| Compound | Space group | System | Functional | Remark | Result |
|---|---|---|---|---|---|
| CaLaY2C8 | Imma | - | r2SCAN | - | near-Fermi-level density of states (DOS, window half-width ≈ 0.4 eV) 0.220 states/eV per atom; alloy formation enthalpy from the P4/nmm parent compounds LaYC4 and CaYC4 0.904 meV atom⁻¹ |
| MgCdZnS3 | Cm | neutral Cd vacancy defect, 36-atom cell | HSE06 | - | calculated largest energy gap near the Fermi level 2.503 eV; cell spin magnetic moment 2 μB; max. atomic spin moment m_s 0.484 μB |
| PdAgSn4 | P4/mmm | (101) surface, 11.4 Å film | PBEsol | - | calculated E_g 0.00 eV |
| LaFeAl2O6 | R3 | neutral Al vacancy defect (site 2 of 2), 40-atom cell | r2SCAN+rVV10 | not the ground state | cell spin magnetic moment 17 μB; max. atomic spin moment m_s 4.011 μB |